Calculated properties

Ti4ZnC2Sb (P-6m2)
functional: DFT-r2SCAN
E_f: -0.72 eV per atom

Ti3WIn2 (P4/mmm)
functional: DFT-r2SCAN
remark: doubtful
intraband plasma frequency ωp (E ∥ c): 1.342 eV

FeRhSi2 (#123)
functional: r2SCAN+SOC
magnetization M: 0.30 μ_B/atom

Ni2Al (I4/mmm), on the lattice of Pt2Al
functional: DFT-HSE06
density of electronic states g(E) within roughly 0.2 eV on either side of the Fermi level: 0.366 states/eV per atom
average Fermi velocity: 6.475 10⁵ m/s